DFT results

| compound | space group | theory | volume [Å³/atom] |
|---|---|---|---|
| Sc2InSe4 | C2/m | r2SCAN meta-GGA | 25.7 |